Within PBEsol, monoclinic Sc6SnTe4S in C2/m, monoclinic is found to have a lowest ω_opt(Γ) (< 0 if imaginary) of 59.36 cm⁻¹. Within MACE-MPA-0 (machine-learned potential), TaCoRu in P63/mmc is found to have a lowest ω_opt(Γ) (< 0 if imaginary) of 86.17 cm⁻¹. tetragonal U2OsC2 in I4/mmm, tetragonal (+1.2% equibiaxial strain in (001)) was studied in PET-OMat-S (machine-learned potential), where its lowest ω_opt(Γ) (< 0 if imaginary) equals 97.25 cm⁻¹. Within PBEsol, monoclinic La3Ru2Al3 in C2/m, monoclinic is found to have a lowest ω_opt(Γ) (< 0 if imaginary) of 16.49 cm⁻¹.